rev-vdW-DF2 run on NbIr3 in Pm-3m, [110] axis strained uniaxially by +1% finished: calculated band gap = 0.00 eV
HSE06 run on K2PCl5 in I4mm finished: calculated band gap = 3.89 eV
MS2 run on Al4TeSe2S in Pm finished: calculated band gap = 1.47 eV
evGW0@PBEsol run on LaSCl in Pnma finished: calculated band gap = 3.46 eV
HISS run on Be4ZnCdSe6 in P1 finished: calculated band gap = 3.82 eV
PBE0-1/3 run on Mg2ZnN2 in I4/mmm, +2% uniaxial strain along [100], other dimensions held finished: calculated band gap = 2.55 eV
PBEsol run on AgPb2Br5 in C2/c, at 2 GPa finished: calculated band gap = 1.75 eV
HSE06 run on SrCaPb2TeS3 in Pm finished: calculated band gap = 2.22 eV
HSE06 run on Sr2SnS4 in Ama2 finished: calculated band gap = 3.64 eV
PBEsol+DMFT run on β-MoB, (001) plane strained biaxially by +0.8% finished: calculated band gap = 0.00 eV; vs observed: unstrained MoB (β, Cmcm): band gap 0 eV (metallic, no gap)
r²SCAN run on SnGeSi in C2/m finished: calculated band gap = 0.21 eV
DSH run on Sr4OSe3 in P4/mmm finished: calculated band gap = 3.46 eV